Crystal, System, Functional, Remark, Result
reaction Ni(acac)* → Ni* + acac* on Al/Ni-terminated NiAl(110) precovered with 12.8 Al per nm², "0.94 nm² cell, acac: acetylacetonate", harmonic transition-state theory on r2SCAN+rVV10//rev-vdW-DF2, the same calculation in rev-vdW-DF2 missed its lab check on clean surfaces' barriers; an adsorbed state may be short-lived, decadic logarithm of the forward rate coefficient in s⁻¹ at 200 °C 11.7; decadic logarithm of the forward rate coefficient in s⁻¹ at 300 °C 11.9; decadic logarithm of the forward rate coefficient in s⁻¹ at 400 °C 12.1
COOH* → CO* + OH* on Si-terminated NbSi₂(101̄2), -, harmonic transition-state theory on RPBE//rev-vdW-DF2, the surface itself rearranges, "decadic logarithm of the forward rate coefficient in s⁻¹ at 200 °C 4.0; decadic logarithm of the forward rate coefficient in s⁻¹ at 300 °C 5.7; decadic logarithm of the forward rate coefficient in s⁻¹ at 400 °C 6.9; 300 °C reverse rate constant per site at unit coverages, log10(k/s⁻¹) -6.4"
RuH(PF₂)(PF₃)₂* → RuH(PF₂)(PF₃)* + PF₃* on Ru(0001), -, harmonic transition-state theory on r2SCAN+rVV10//rev-vdW-DF2, the same calculation in rev-vdW-DF2 missed its lab check on barriers; an earlier saddle may be higher, "decadic logarithm of the forward rate coefficient in s⁻¹ at 200 °C 7.3; decadic logarithm of the forward rate coefficient in s⁻¹ at 300 °C 8.2; decadic logarithm of the forward rate coefficient in s⁻¹ at 400 °C 8.9; 300 °C reverse rate constant per site at unit coverages, log10(k/s⁻¹) 6.9"
reaction CH₃C(CH)OH* → CH₃C(C)OH* + H* on Ru/Si-terminated CsCl-type RuSi(110), -, harmonic transition-state theory on RPBE//rev-vdW-DF2, -, "decadic logarithm of the forward rate coefficient in s⁻¹ at 200 °C 11.1; decadic logarithm of the forward rate coefficient in s⁻¹ at 300 °C 11.5; decadic logarithm of the forward rate coefficient in s⁻¹ at 400 °C 11.7; 300 °C reverse rate constant per site at unit coverages, log10(k/s⁻¹) 9.2"
the reaction cyclo[CH(O)CH2CHCHCHCH]* + O* → cyclo[CCH2CH(O)CHCHCH]* + OH* on Mo(110), -, harmonic transition-state theory on rev-vdW-DF2, this method missed its lab check on barriers, "log10 of the forward rate coefficient in s⁻¹ per surface site at 200 °C, for unit coverages of the reactants -1.9; log10 of the forward rate coefficient in s⁻¹ per surface site at 300 °C, for unit coverages of the reactants 0.7; log10 of the forward rate coefficient in s⁻¹ per surface site at 400 °C, for unit coverages of the reactants 2.6; 300 °C reverse rate constant per site at unit coverages, log10(k/s⁻¹) 7.0"
reaction NH* → H* + N* on Ni/Si-terminated NiSi(010) (axes b < a < c), -, harmonic transition-state theory on r2SCAN+rVV10//rev-vdW-DF2, the same calculation in rev-vdW-DF2 missed its lab check on barriers, "decadic logarithm of the forward rate coefficient in s⁻¹ at 200 °C -1.1; decadic logarithm of the forward rate coefficient in s⁻¹ at 300 °C 1.4; decadic logarithm of the forward rate coefficient in s⁻¹ at 400 °C 3.2; 300 °C reverse rate constant per site at unit coverages, log10(k/s⁻¹) 1.4"
reaction ScBr₃* + AlCl₂* → AlBrCl₂* + ScBr₂* on the Al/Sc-terminated Al₃Sc(111) surface, -, harmonic transition-state theory on r2SCAN+rVV10//rev-vdW-DF2, "the same calculation in rev-vdW-DF2 missed its lab check on barriers; the barrier may be too low, as DFT didn't follow the whole path", "log10 of the forward rate coefficient in s⁻¹ per surface site at 200 °C, for unit coverages of the reactants 3.5; log10 of the forward rate coefficient in s⁻¹ per surface site at 300 °C, for unit coverages of the reactants 5.2; log10 of the forward rate coefficient in s⁻¹ per surface site at 400 °C, for unit coverages of the reactants 6.5; 300 °C reverse rate constant per site at unit coverages, log10(k/s⁻¹) 13.1"
reaction Ni(Cp)* + H* → Ni* + CpH* on Ni(111), -, harmonic transition-state theory on r2SCAN+rVV10//rev-vdW-DF2, "the same calculation in rev-vdW-DF2 missed its lab check on barriers; a lower path, on which other bonds change too, may exist; only an estimate, as no saddle converged", "log10 of the forward rate coefficient in s⁻¹ per surface site at 200 °C, for unit coverages of the reactants -3.0; log10 of the forward rate coefficient in s⁻¹ per surface site at 300 °C, for unit coverages of the reactants -0.4; log10 of the forward rate coefficient in s⁻¹ per surface site at 400 °C, for unit coverages of the reactants 1.5; 300 °C reverse rate constant per site at unit coverages, log10(k/s⁻¹) 8.6"
the reaction SiBr2Cl* → SiBrCl* + Br* on Si-terminated TaSi2(10-12), -, harmonic transition-state theory on RPBE//rev-vdW-DF2, -, "decadic logarithm of the forward rate coefficient in s⁻¹ at 200 °C 10.7; decadic logarithm of the forward rate coefficient in s⁻¹ at 300 °C 11.0; decadic logarithm of the forward rate coefficient in s⁻¹ at 400 °C 11.3; 300 °C reverse rate constant per site at unit coverages, log10(k/s⁻¹) 8.2"
decomposition of adsorbed Ti(CH₂)Cl₃ to adsorbed TiCl₃ and adsorbed CH₂ on N/Ti-terminated TiN(100), -, harmonic transition-state theory on r2SCAN+rVV10//rev-vdW-DF2, the same calculation in rev-vdW-DF2 missed its lab check on barriers; an earlier saddle may be higher, "decadic logarithm of the forward rate coefficient in s⁻¹ at 200 °C -11.1; decadic logarithm of the forward rate coefficient in s⁻¹ at 300 °C -6.9; decadic logarithm of the forward rate coefficient in s⁻¹ at 400 °C -3.9; 300 °C reverse rate constant per site at unit coverages, log10(k/s⁻¹) 7.2"
SiClN(CH₃)₂* → N(CH₃)₂* + SiCl* on Si-terminated NiSi₂(111), -, harmonic transition-state theory on optB88-vdW//rev-vdW-DF2, the same calculation in rev-vdW-DF2 missed its lab check on barriers, "decadic logarithm of the forward rate coefficient in s⁻¹ at 200 °C 10.1; decadic logarithm of the forward rate coefficient in s⁻¹ at 300 °C 10.7; decadic logarithm of the forward rate coefficient in s⁻¹ at 400 °C 11.2; 300 °C reverse rate constant per site at unit coverages, log10(k/s⁻¹) 10.7"
CHCHO* → HCO* + CH* on Rh(111), -, harmonic transition-state theory on r2SCAN+rVV10//rev-vdW-DF2, the same calculation in rev-vdW-DF2 missed its lab check on barriers; the slab's lower magnetic state isn't used, "decadic logarithm of the forward rate coefficient in s⁻¹ at 200 °C 7.5; decadic logarithm of the forward rate coefficient in s⁻¹ at 300 °C 8.4; decadic logarithm of the forward rate coefficient in s⁻¹ at 400 °C 9.1; 300 °C reverse rate constant per site at unit coverages, log10(k/s⁻¹) 4.1"
reaction Mo(CH3C(CH2)(CH3)N)* → Mo* + CH3C(CH2)(CH3)N* on Si-terminated hexagonal MoSi2(10-11), -, harmonic transition-state theory on r2SCAN+rVV10//rev-vdW-DF2, "the same calculation in rev-vdW-DF2 missed its lab check on barriers; the saddle has no imaginary mode on a rigid slab; the surface itself rearranges; the barrier may be too low, as DFT didn't follow the whole path; a much lower path may exist", "decadic logarithm of the forward rate coefficient in s⁻¹ at 200 °C -6.1; decadic logarithm of the forward rate coefficient in s⁻¹ at 300 °C -2.9; decadic logarithm of the forward rate coefficient in s⁻¹ at 400 °C -0.7; 300 °C reverse rate constant per site at unit coverages, log10(k/s⁻¹) 6.5"
SiICH₃* → CH₃* + SiI* on Si-terminated Mo₃Si(110), -, harmonic transition-state theory on RPBE//rev-vdW-DF2, -, "decadic logarithm of the forward rate coefficient in s⁻¹ at 200 °C -3.4; decadic logarithm of the forward rate coefficient in s⁻¹ at 300 °C -0.6; decadic logarithm of the forward rate coefficient in s⁻¹ at 400 °C 1.4; 300 °C reverse rate constant per site at unit coverages, log10(k/s⁻¹) 0.4"
"*SiH₂I₂ → *SiH₂I + *I on t-WSi₂(112) (tetragonal phase, Si-terminated)", -, harmonic transition-state theory on optB88-vdW//rev-vdW-DF2, the same calculation in rev-vdW-DF2 missed its lab check on barriers, "decadic logarithm of the forward rate coefficient in s⁻¹ at 200 °C 10.6; decadic logarithm of the forward rate coefficient in s⁻¹ at 300 °C 10.9; decadic logarithm of the forward rate coefficient in s⁻¹ at 400 °C 11.2; 300 °C reverse rate constant per site at unit coverages, log10(k/s⁻¹) -1.5; log10 of the reactive sticking coefficient at 300 °C -0.4"
dissociation of adsorbed AlH₃Cl into adsorbed AlH₃ and Cl on the Al/Co-terminated CoAl(110) surface, -, harmonic transition-state theory on rev-vdW-DF2, this method missed its lab check on barriers, "decadic logarithm of the forward rate coefficient in s⁻¹ at 200 °C 11.6; decadic logarithm of the forward rate coefficient in s⁻¹ at 300 °C 11.8; decadic logarithm of the forward rate coefficient in s⁻¹ at 400 °C 12.0; 300 °C reverse rate constant per site at unit coverages, log10(k/s⁻¹) 10.0"